## Ca4PbTe5 [No. 139], shear strain of +5.4% between the [100] and [001] directions
HSE06 results
computed smallest direct gap: 1.692 eV
energy relative to the unstrained cell: 5.326 meV/atom
shear stress: 0.959 GPa